* CsY₂TlTe₄ (#187): SG4 electron band mass 0.47 m₀
* Hg₃Ga₃Se₄Te₂, isolated sheet: r2SCAN N(E) within ~0.2 eV of EF 0.236 states/eV per atom
* CoCu (P-3m1): LDA formation energy per atom 0.05 eV per atom
* CsCdTlP₂ (#12): r2SCAN directional harmonic mean hole mass ⟨1/mh*⟩⁻¹ 0.476 m₀
* LiTiPb₂O₆ (#146), +1.5% uniaxial strain along [1-100]: HSE06 theoretical electronic band gap 0.00 eV
* ordered Sn₀.₂₅Ge₀.₇₅Te (#47), at 1 GPa: B3LYP theoretical electronic band gap 0.51 eV
* C₅H₇N₁₁O₆ (#2), at 2 GPa: r2SCAN+D3(BJ) softest optical mode frequency at q = 0 (negative if unstable) 51.63 cm^-1
* Ni2NbGe2 (I4/mmm): vdW-DF2 cell volume per atom 15.4 Å³ per atom